Calculated properties

compound & case & theory & remark & ionization energy shift with respect to the bare film (referenced to the bulk band edge, average of both faces) [eV] \\
\hline
freestanding ZrO2 membrane with (100) faces and 6 cation layers, derived from the antipolar orthorhombic Pbca polymorph & top and bottom surfaces each with 1 HCl added per 27 Å², Miller indices of the 10.1 × 5.3 × 5.1 Å cell & r2SCAN+rVV10 & not checked against measurements; the bare film is only metastable; sensitive to the arrangement of H & 0.63 \\
Pca2_1 Hf0.5Zr0.5O2 (011) slab in vacuum (8 cation layers) & Ps along c, interleaved Hf and Zr atomic layers, H⁺(ads) on the negative surface and NH2⁻(ads) on the positive, 1 each per 37 Å² cell & one-shot HSE06 on r2SCAN+rVV10 orbitals and geometries & not checked against measurements; the bare film is only metastable; sensitive to the arrangement of H & 0.37 \\
I41/amd TiO2 (anatase) as a freestanding (001) slab 6 cation layers thick & 2×2 in-plane cell, uptake of 6 HF per face per 57 Å² & one-shot HSE06 on r2SCAN+rVV10 orbitals and geometries & not checked against measurements; some molecules are loosely bound and turn easily; sensitive to the arrangement of H & 1.02 \\